Simulation summary

Within r²SCAN, Zr4In2N in I41/amd is found to have a crystal density of 7.38 g/cc, an energy above the convex hull of competing phases of 52 meV/atom, an atomisation energy per atom of 5.45 eV per atom and a density of states at the Fermi level of 0.42 per eV per atom.
Within r²SCAN, hexagonal AlNb3Mg2B12 in P6/mmm, no. 191 is found to have a computed band-gap energy of 0.00 eV.
Within r²SCAN, LiGa2Ge2 in I-42d is found to have a formation energy of -0.16 eV per atom.
Within r²SCAN, C14 Laves phase DyMg2 in P63/mmc is found to have a crystal density of 4.54 g/cc, an energy above the convex hull of competing phases of 1 meV/atom and a density of states at the Fermi level of 0.92 per eV per atom.
rhodonite (MnSiO3) was studied in r2SCAN+U, where its crystal density equals 3.74 g/cc and its energy above the convex hull of competing phases equals -4 meV/atom. As measured, it has a density of 3.72 g/cm³ (rhodonite, triclinic).
tetragonal YTlTe4 in I4/mcm, no. 140 was studied in r²SCAN, where its crystal density equals 6.54 g/cc, its energy above the convex hull of competing phases equals 21 meV/atom and its atomisation energy per atom equals 3.37 eV per atom.
orthorhombic PtHo2 in Pnma, no. 62 was studied in r²SCAN, where its bulk modulus B equals 79 GPa.
orthorhombic Zn3TeSe2 in Imm2, no. 44 was studied in r²SCAN, where its cell volume per atom equals 24.6 Å3/atom.
Within HSE06, CaGdTiTaO7 in Imma is found to have a computed smallest valence-to-conduction band separation at the same k-point of 4.64 eV.
tetragonal Co5Ge2B in I4/mcm, no. 140 was studied in r²SCAN, where its formation energy equals -0.05 eV per atom.
Within r²SCAN, orthorhombic IrLaO3 in Pnma, no. 62 is found to have a crystal density of 9.89 g/cc, an energy above the convex hull of competing phases of 75 meV/atom and an atomisation energy per atom of 6.15 eV per atom.
ZnMnS2 in P-4m2 (temperature: 300) was studied in r²SCAN, where its Γ_4ph/Γ_total of heat-carrying phonons at room temperature (r2SCAN, BTE) equals 24.0 % and its Λ at κ_cum/κ_L = 0.5 (r2SCAN phonon BTE, 300 K) equals 255.1 nm.